{"formula": "unsupported 6-cation-layer HfO2 (100) slab cleaved from the antipolar Pbca phase", "case": "1 O replaced with 1 NH per face per 26 Å² surface unit cell, indices based on a 10.0 × 5.2 × 5.0 Å unit cell", "xc": "HSE06 on r²SCAN+rVV10 geometries", "remark": "this method missed its lab check; sensitive to the arrangement of H; the k-mesh can miss a band edge", "IP (bulk VBM, average of both sides) [eV]": 7.87}
{"formula": "a free-standing (111) film of 5 cation layers cut from cubic P-43m ZrO2", "case": "at -6% biaxial strain, bare, held to its symmetry", "xc": "one-shot HSE06 on r²SCAN+rVV10 orbitals and geometries", "remark": "not checked against measurements; keeps its phase only while its symmetry is held; the k-mesh can miss a band edge", "ionization potential of the positively poled surface [eV]": 8.06, "ionization potential of the negatively polarized surface [eV]": 8.24, "χ (P⁺ surface) [eV]": 2.63, "EA (negative polar face) [eV]": 2.81, "theoretical energy gap (counting any surface states) [eV]": 5.43}